Q: What does r2SCAN+U give for the (112) surface of Tl2NiMnO6 (space group P21/c)?
A: The IP is 6.3 eV.

Q: What does r2SCAN+rVV10 give for LiHfRhSn (space group F-43m, No. 216)?
A: The total magnetic moment per atom is 0.0 μB per atom.

Q: What does r2SCAN+rVV10 give for Ni2RuIr2 (space group C2/m, No. 12)?
A: The imaginary part of the interband dielectric function averaged over 800–2500 nm is 91.6, the average C_abs/V of a small sphere in water (λ = 700–1350 nm) is 2.0 μm² per μm³ and the average C_abs/V of a small sphere in water (λ = 400–700 nm) is 6.9 μm² per μm³.

Task: estimate the DD-r2SCANH with spin-orbit coupling result for zinc-blende gallium(III) nitride (space group F-43m, No. 216).
Answer: theoretical energy gap 3.4 eV
In experiments on it, the band gap is 3.3 eV (cubic).

Q: What does PBE0 give for Mg2Mo3O8 (space group P63mc)?
A: The E_form is -2.3 eV atom⁻¹.

Task: estimate the r2SCAN result for ZnAl3 (space group Pm-3m, No. 221).
Answer: ρ_calc 3.87 g/cm^3, energy relative to competing phases 41 meV per atom, atomisation energy per atom 3.02 eV atom⁻¹ and total DOS at the Fermi energy 0.35 per eV per atom

Q: What does r2SCAN's bands fitted to HSE06's (with spin-orbit coupling) give for NaBaHgBi (space group F-43m, No. 216) (temperature: 300, bands: hse06, carriers: holes, doping: 19)?
A: The HSE06 band gap of the underlying bands, including spin–orbit coupling is 0.58 eV.

Q: What does Boltzmann equation in r2SCAN+rVV10 give for Mg3BiSb5 (space group R3m, No. 160)?
A: The average phonon linewidth-to-frequency ratio at 300 K from the Boltzmann transport equation with r2SCAN is 10.09 %.

Task: estimate the r2SCAN+U result for CaCrP2O7 (space group P2_1/c, No. 14) (remark: the magnetic order is undecided).
Answer: maximum magnetic moment on an individual atom 3.11 μ_B, magnetization 0.00 T and E(lowest non-FM order) − E(FM) 0.0 meV per magnetic atom

Task: estimate the r2SCAN result for ZnGaBO4 (space group R3).
Answer: ρ_calc 4.69 g/cm^3, energy relative to competing phases 73 meV per atom and atomisation energy per atom 5.23 eV atom⁻¹

Q: What does r2SCAN give for Ir3Sn2Bi (space group P-62m, No. 189)?
A: The smallest principal value of the phonon-limited resistivity tensor at 300 K is 4.75 μΩ·cm, the ρ_max/ρ_min over crystal directions is 8.60, the phonon-limited resistivity at 77 K from the Ziman formula (r2SCAN) is 2.24 μΩ·cm, the phonon-limited temperature coefficient of resistivity α (r2SCAN, 300 K) is 0.348 % per K, the Drude momentum relaxation time at T = 300 K calculated with r²SCAN is 19.3 fs and the ħω_p (r²SCAN) is 4.68 eV.

Task: estimate the G₀W₀@r2SCAN, with spin-orbit coupling where it matters, at 300 K result for Ga2GeSe (space group P-4m2, No. 115).
Answer: n-type DOS effective mass m_d* at the G₀W₀ level 0.11 m₀